Computed values

When Sn_Al in AlAu2Mg [P63/mmc] (site fraction 1/8) is calculated with DFT-PBEsol, the electronic DOS in a window of about ±0.4 eV centered on the Fermi energy is 0.234 states/eV per atom.
When Al3CoRu2 [Cmmm] is calculated with DFT-PBE (remark: doubtful), the electronic DOS in a window of about ±0.4 eV centered on the Fermi energy is 0.649 states/eV per atom.